Calculated properties

monoclinic Y7Cu16Sc8GaTe32 in Cm / r2SCAN / shear modulus 23 GPa / Young's modulus 60 GPa
rhombohedral Y3ThN3F2 in R3m / r2SCAN / shear modulus 80 GPa / Young's modulus 200 GPa